{"formula": "the reaction MoH2Cp2* → MoH2(Cp)* + (Cp)* on Mo(110) precovered with 1.1 (Cp) per nm²", "case": "1.75 nm² cell", "xc": "rev-vdW-DF2", "magnitude of the TS imaginary frequency with the slab atoms held fixed [cm-1]": 77, "zero-point energy contribution to the forward activation barrier [eV]": -0.01}
{"formula": "elementary step *SiFI2 → *SiFI + *I on the Si/Ti-terminated (131) facet of TiSi2 (C54 structure, a < b < c)", "xc": "rev-vdW-DF2", "magnitude of the TS imaginary frequency with the slab atoms held fixed [cm-1]": 65}